Cd4TaNbN6 (C2) | r2SCAN meta-GGA | average nearest-neighbor distance at the 5-coordinate Cd site 2.413 Å